First-principles data

formula & symmetry & system & functional & result \\
\hline
K2NaBP2 & #12 & rubidium substituting for potassium (6-fold site), 1 in 12 & r²SCAN & a 12.55 Å; lattice parameter b 4.986 Å; c-axis lattice parameter 12.12 Å; mean dopant-site bond length (CN = 6) 3.392 Å; relative change in volume per atom 0.814 % \\
B2 MnPd & - & Co_Pd, on 1 of 16 sublattice sites & PBEsol & a 3.036 Å; mean dopant-site bond length (CN = 8) 2.542 Å; relative change in volume per atom -1.419 % \\